## BiVCl6 [R-3]
LDA+U results
magnetic moment: 0.25 μB/atom

## Ge3Pu [P4/mmm]
DFT-LDA results
magnetic moment: 0.00 μB/atom

## CoFe8Ni3 [P2/m]
HSEsol results
magnetic moment: 2.41 μB/atom

## TiFePb [P63/mmc]
optB88-vdW results
remark: not the ground state; doubtful
magnetic moment: 0.36 μB/atom

## Li7Mn5O12 [P2/m]
OFR2 results
magnetic moment: 0.50 μB/atom

## Co2GaNi [P4/mmm], up-up-down-down antiferromagnetic order
GGA-PBEsol results
magnetic moment: 0.00 μB/atom

## MnB4 (manganese tetraboride) [Immm]
revTPSS results
magnetic moment: 0.11 μB/atom

## Co2FeSi [P4/mmm]
PBEsol+SOC results
magnetic moment: 1.29 μB/atom
measured: Co2FeSi (L2_1, Fm-3m): saturation moment per atom 1.5 μB (5 K, bulk, prepared at 1000 C)

## Ba3MnSb2O6 [P-3m1], at 9 GPa
r²SCAN results
magnetic moment: 0.37 μB/atom

## CoNi3Al4 [P4/mmm]
rVV10 results
magnetic moment: 0.10 μB/atom

## CoCu2I4 [Fmm2], +2.25% (001) biaxial strain
DFT-LDA results
magnetic moment: 0.00 μB/atom

## TiMnO4 [P21/c], +1% biaxial strain in the (001) plane
GGA-PBEsol results
magnetic moment: 0.00 μB/atom

## CoFeIr2 [Pmmn], -1% (001) biaxial strain
r²SCAN results
magnetic moment: 1.03 μB/atom

## Ba3Fe2RuSe9 [P-3m1]
HSE results
magnetic moment: 0.91 μB/atom

## Na2S4ScTi [P2/m]
r²SCAN results
magnetic moment: 0.12 μB/atom

## NbMnAl [P63/mmc], on the lattice of NbMnGa
HISS results
magnetic moment: 0.88 μB/atom